Relaxed structures from a DFT study of C on Si's site next to O on C's site in SiC (P63mc); 4H polytype

They can include metastable forms, forms that only their symmetry keeps from distorting, and reference structures, such as a clean host or a free molecule. Many lattices were held, and may come from another functional. Learned potentials proposed many of the starting structures, and made any amorphous part.

A supercell with the defect (48 C, 1 O and 47 Si atoms, charge +1, net moment 1 μB), relaxed in r2SCAN:
96
Lattice="9.2337 5.3311 0 -9.2337 5.3311 0 0 5.3311 10.0772" pbc="T T T"
Si -4.605 2.678 0.021
Si -1.55 2.679 0.022
Si 1.548 2.656 0.003
Si -6.185 5.311 0.002
Si -3.077 5.314 0.006
Si 0.031 5.312 0.002
Si 3.152 5.331 0.019
Si 9.161 5.331 0.019
Si 1.532 7.987 0.003
C 6.158 5.811 0.175
C 6.156 5.413 1.704
C -4.587 8.012 1.846
C -1.568 8.012 1.846
C -1.532 2.689 1.902
C 1.545 2.675 1.889
C -6.158 5.341 1.89
C -3.077 5.336 1.894
C 0.002 5.341 1.891
C 3.078 5.34 1.893
C 1.534 8.007 1.889
C 4.61 8.021 1.902
C 0.001 10.67 1.893
Si 0.002 1.788 2.522
Si -4.62 4.455 2.53
Si -1.534 4.456 2.53
Si 1.541 4.451 2.525
Si 4.642 4.477 2.456
Si -6.151 7.12 2.511
Si -3.077 7.104 2.522
Si -0.002 7.12 2.511
Si 3.078 7.119 2.522
Si 6.156 7.141 2.508
Si -1.562 9.807 2.456
Si 1.539 9.782 2.526
C -1.537 4.444 4.426
C 1.534 4.448 4.421
C -6.146 7.117 4.408
C -3.076 7.098 4.421
C -0.007 7.117 4.408
C 3.077 7.109 4.415
C 6.158 7.108 4.407
C -4.599 9.778 4.375
C -1.554 9.778 4.375
C 1.547 9.779 4.42
C 4.618 9.775 4.426
C 0.004 12.44 4.415
Si -0.007 5.342 5.05
Si 3.083 5.329 5.023
Si -7.693 8.001 5.036
Si -4.609 8 5.036
Si -1.544 8 5.037
Si 1.539 8.001 5.036
Si 4.616 7.994 5.029
Si 7.698 7.994 5.028
Si -3.077 10.664 5.024
Si -0.003 10.66 5.023
Si 3.087 10.673 5.049
Si -3.077 5.318 5.053
C -4.609 7.979 6.939
C -1.546 7.979 6.939
C 1.543 7.989 6.927
C 4.616 7.978 6.935
C -6.159 10.646 6.918
C 0.004 10.645 6.918
C -3.078 10.652 6.916
C -1.537 13.308 6.934
C 1.535 13.32 6.927
C -0.02 5.336 6.953
C 6.156 10.61 6.976
C 3.098 10.667 6.953
Si 6.156 8.825 7.509
Si -4.624 11.522 7.545
Si -1.532 11.521 7.545
Si -1.58 6.204 7.613
Si 1.532 6.212 7.557
Si -6.156 8.87 7.555
Si -3.079 8.882 7.561
Si 0 8.871 7.555
Si 3.078 8.884 7.551
Si 1.545 11.543 7.557
Si 4.657 11.535 7.613
Si -0.001 14.215 7.551
O 6.156 8.537 9.321
C 3.128 8.882 9.446
C -4.63 11.519 9.444
C -1.525 11.518 9.444
C -0.051 14.212 9.446
C 1.495 6.209 9.453
C -6.166 8.87 9.451
C -3.079 8.894 9.457
C 0.011 8.871 9.451
C 1.583 11.541 9.454
C -1.718 6.191 9.556
C 4.796 11.521 9.556
Si -4.643 13.254 10.062
Si -1.512 13.254 10.061

A supercell with the defect (48 C, 1 O and 47 Si atoms, charge +1, net moment 1 μB), relaxed in HSE06:
96
Lattice="9.2337 5.3311 0 -9.2337 5.3311 0 0 5.3311 10.0772" pbc="T T T"
Si -4.604 2.677 0.022
Si -1.551 2.679 0.022
Si 1.548 2.657 0.002
Si -6.186 5.311 0.002
Si -3.077 5.314 0.005
Si 0.032 5.311 0.002
Si 3.154 5.332 0.019
Si 9.159 5.332 0.018
Si 1.531 7.987 0.002
C 6.158 5.823 0.179
C 6.156 5.415 1.699
C -4.586 8.013 1.846
C -1.569 8.012 1.845
C -1.532 2.69 1.903
C 1.545 2.676 1.889
C -6.158 5.342 1.89
C -3.077 5.336 1.894
C 0.002 5.342 1.891
C 3.078 5.34 1.893
C 1.533 8.007 1.889
C 4.61 8.021 1.902
C 0.001 10.671 1.893
Si 0.003 1.789 2.522
Si -4.62 4.456 2.53
Si -1.533 4.456 2.53
Si 1.54 4.452 2.525
Si 4.643 4.478 2.455
Si -6.151 7.12 2.51
Si -3.077 7.104 2.523
Si -0.003 7.12 2.511
Si 3.077 7.12 2.522
Si 6.156 7.141 2.507
Si -1.563 9.808 2.454
Si 1.539 9.783 2.526
C -1.537 4.444 4.426
C 1.534 4.448 4.421
C -6.145 7.117 4.408
C -3.076 7.097 4.422
C -0.008 7.117 4.408
C 3.077 7.109 4.416
C 6.157 7.108 4.407
C -4.598 9.778 4.374
C -1.555 9.778 4.374
C 1.547 9.779 4.421
C 4.618 9.775 4.426
C 0.004 12.44 4.415
Si -0.008 5.342 5.05
Si 3.083 5.328 5.022
Si -7.692 8.001 5.036
Si -4.609 8 5.036
Si -1.545 8 5.037
Si 1.539 8.001 5.036
Si 4.616 7.994 5.028
Si 7.698 7.994 5.028
Si -3.077 10.664 5.024
Si -0.003 10.66 5.022
Si 3.088 10.674 5.05
Si -3.077 5.317 5.053
C -4.609 7.978 6.939
C -1.547 7.979 6.94
C 1.543 7.989 6.927
C 4.615 7.977 6.935
C -6.159 10.645 6.917
C 0.004 10.645 6.917
C -3.078 10.652 6.916
C -1.537 13.307 6.935
C 1.535 13.32 6.927
C -0.021 5.336 6.955
C 6.156 10.608 6.977
C 3.099 10.667 6.954
Si 6.156 8.823 7.51
Si -4.624 11.521 7.544
Si -1.532 11.521 7.544
Si -1.581 6.205 7.615
Si 1.532 6.212 7.556
Si -6.156 8.87 7.555
Si -3.079 8.882 7.561
Si 0 8.87 7.555
Si 3.078 8.884 7.551
Si 1.545 11.543 7.556
Si 4.658 11.535 7.615
Si -0.001 14.215 7.551
O 6.156 8.531 9.319
C 3.129 8.882 9.446
C -4.631 11.518 9.443
C -1.524 11.517 9.443
C -0.052 14.213 9.446
C 1.494 6.209 9.453
C -6.166 8.87 9.451
C -3.079 8.894 9.457
C 0.012 8.871 9.451
C 1.584 11.542 9.454
C -1.723 6.19 9.559
C 4.802 11.52 9.559
Si -4.641 13.253 10.06
Si -1.514 13.252 10.059

A supercell with the defect (48 C, 1 O and 47 Si atoms, charge +1, net moment 1 μB), relaxed in PBEsol:
96
Lattice="9.2337 5.3311 0 -9.2337 5.3311 0 0 5.3311 10.0772" pbc="T T T"
Si -4.604 2.675 0.023
Si -1.551 2.677 0.023
Si 1.55 2.656 0.003
Si -6.185 5.31 0.002
Si -3.077 5.314 0.005
Si 0.032 5.311 0.002
Si 3.155 5.333 0.018
Si 9.158 5.333 0.018
Si 1.53 7.987 0.003
C 6.159 5.829 0.181
C 6.155 5.411 1.683
C -4.588 8.013 1.849
C -1.568 8.013 1.847
C -1.532 2.687 1.903
C 1.545 2.676 1.889
C -6.158 5.341 1.891
C -3.077 5.335 1.894
C 0.001 5.341 1.891
C 3.077 5.34 1.894
C 1.534 8.007 1.89
C 4.61 8.019 1.902
C 0.001 10.671 1.894
Si 0.004 1.788 2.522
Si -4.62 4.456 2.53
Si -1.533 4.456 2.53
Si 1.54 4.452 2.526
Si 4.646 4.478 2.456
Si -6.15 7.121 2.51
Si -3.077 7.105 2.524
Si -0.004 7.121 2.51
Si 3.077 7.119 2.522
Si 6.156 7.139 2.505
Si -1.565 9.807 2.455
Si 1.539 9.782 2.527
C -1.537 4.444 4.426
C 1.533 4.449 4.421
C -6.145 7.118 4.407
C -3.076 7.097 4.422
C -0.007 7.118 4.407
C 3.077 7.109 4.416
C 6.158 7.107 4.405
C -4.598 9.778 4.372
C -1.555 9.778 4.372
C 1.548 9.78 4.421
C 4.618 9.775 4.426
C 0.004 12.44 4.415
Si 3.084 5.328 5.022
Si -7.692 8.001 5.036
Si -4.609 8.001 5.036
Si -1.545 8.001 5.037
Si 1.539 8.001 5.036
Si 4.617 7.994 5.028
Si 7.698 7.994 5.028
Si -3.077 10.664 5.025
Si -0.003 10.66 5.021
Si -3.077 5.318 5.054
Si -0.008 5.343 5.05
Si 3.088 10.675 5.05
C -4.609 7.978 6.939
C -1.547 7.978 6.94
C 1.543 7.989 6.926
C 4.614 7.977 6.935
C -6.159 10.644 6.917
C 0.004 10.644 6.917
C -3.078 10.652 6.916
C -1.536 13.307 6.934
C 1.535 13.32 6.926
C -0.022 5.337 6.955
C 6.156 10.61 6.974
C 3.1 10.669 6.955
Si 6.156 8.826 7.509
Si -4.624 11.522 7.544
Si -1.532 11.521 7.544
Si -1.58 6.206 7.616
Si 1.533 6.212 7.556
Si -6.156 8.87 7.555
Si -3.079 8.883 7.561
Si 0 8.87 7.555
Si 3.077 8.885 7.551
Si 1.544 11.543 7.556
Si 4.657 11.536 7.616
Si 0 14.215 7.551
O 6.156 8.551 9.326
C 3.126 8.883 9.446
C -4.63 11.517 9.442
C -1.524 11.516 9.442
C -0.05 14.214 9.446
C 1.493 6.209 9.453
C -6.165 8.867 9.451
C -3.079 8.891 9.456
C 0.011 8.869 9.451
C 1.585 11.541 9.454
C -1.734 6.179 9.562
C 4.814 11.508 9.562
Si -4.644 13.253 10.063
Si -1.511 13.254 10.062

A supercell with the defect (48 C, 1 O and 47 Si atoms, charge +1, net moment 1 μB), relaxed in RPBE:
96
Lattice="9.2337 5.3311 0 -9.2337 5.3311 0 0 5.3311 10.0772" pbc="T T T"
Si -4.604 2.675 0.021
Si -1.551 2.676 0.022
Si 1.549 2.656 0.002
Si -6.186 5.31 0.002
Si -3.077 5.314 0.005
Si 0.032 5.311 0.002
Si 3.153 5.333 0.018
Si 9.16 5.333 0.017
Si 1.531 7.987 0.002
C 6.159 5.827 0.18
C 6.155 5.409 1.692
C -4.588 8.013 1.85
C -1.567 8.012 1.848
C -1.532 2.688 1.903
C 1.545 2.675 1.889
C -6.158 5.341 1.891
C -3.077 5.335 1.894
C 0.002 5.341 1.891
C 3.077 5.34 1.894
C 1.534 8.007 1.89
C 4.61 8.019 1.902
C 0.001 10.67 1.894
Si 0.003 1.788 2.522
Si -4.62 4.456 2.53
Si -1.533 4.455 2.53
Si 1.54 4.452 2.526
Si 4.645 4.477 2.457
Si -6.15 7.12 2.511
Si -3.077 7.105 2.524
Si -0.004 7.121 2.511
Si 3.077 7.119 2.522
Si 6.156 7.138 2.506
Si -1.564 9.807 2.457
Si 1.539 9.782 2.526
C -1.537 4.444 4.425
C 1.533 4.448 4.421
C -6.145 7.118 4.407
C -3.076 7.097 4.422
C -0.007 7.118 4.408
C 3.077 7.109 4.415
C 6.158 7.107 4.405
C -4.598 9.778 4.373
C -1.555 9.778 4.373
C 1.547 9.779 4.421
C 4.618 9.775 4.425
C 0.005 12.44 4.415
Si 3.084 5.328 5.022
Si -7.692 8.001 5.036
Si -4.609 8 5.036
Si -1.545 8 5.037
Si 1.539 8.001 5.036
Si 4.616 7.994 5.028
Si 7.698 7.994 5.027
Si -3.077 10.664 5.024
Si -0.003 10.659 5.021
Si 3.088 10.674 5.05
Si -3.077 5.318 5.053
Si -0.007 5.343 5.05
C -4.609 7.978 6.939
C -1.546 7.978 6.94
C 1.543 7.989 6.927
C 4.614 7.977 6.935
C -6.159 10.645 6.917
C 0.004 10.644 6.917
C -3.078 10.652 6.916
C -1.536 13.307 6.934
C 1.535 13.32 6.927
C -0.021 5.337 6.954
C 6.156 10.611 6.973
C 3.099 10.669 6.954
Si 6.156 8.827 7.505
Si -4.624 11.521 7.544
Si -1.532 11.521 7.544
Si -1.579 6.205 7.615
Si 1.533 6.212 7.556
Si -6.156 8.87 7.555
Si -3.079 8.882 7.561
Si 0 8.87 7.555
Si 3.077 8.885 7.551
Si 1.544 11.543 7.556
Si 4.656 11.536 7.615
Si 0 14.215 7.551
O 6.156 8.56 9.329
C 3.125 8.883 9.446
C -4.63 11.517 9.442
C -1.524 11.516 9.442
C -0.049 14.214 9.446
C 1.493 6.209 9.453
C -6.165 8.868 9.451
C -3.079 8.892 9.456
C 0.011 8.869 9.451
C 1.584 11.541 9.454
C -1.727 6.181 9.558
C 4.806 11.511 9.558
Si -4.647 13.253 10.064
Si -1.509 13.253 10.064
